DFT results

compound & system & theory & remark & result \\
\hline
amorphous indium gallium zinc oxide with an atomic ratio of In:Ga:Zn = 5:1:6 & O atom (neighbours Ga at 2.00 Å (which has 5 O), Zn at 2.01 Å (4 O), In at 2.06 Å (4 O), Zn at 2.06 Å (4 O); 1.72 Å from the defect) at an O vacancy (charge +2; the missing O was bonded to 2 In and 2 Zn; nearest metals Zn at 2.2 Å, In at 2.2 Å, Zn at 2.6 Å, In at 2.6 Å and Ga at 3.3 Å) & LAK with a full core hole on r2SCAN geometries & such values missed their lab check; a learned potential made the glass & shift of the onset of the O K-edge absorption (relative to the same atom without the defect) -0.75 eV; shift of the centroid of the O K-edge absorption (relative to the same atom without the defect) -0.66 eV \\
amorphous indium gallium zinc oxide with an atomic ratio of In:Ga:Zn = 3:1:1 & In atom (bonded to 6 O at 2.12 to 2.35 Å), pristine structure from quench run 6 & r2SCAN with semicore states & such values missed their lab check, which had only other elements; a learned potential made the glass & quadrupole coupling C_Q of ¹¹⁵In -84 MHz \\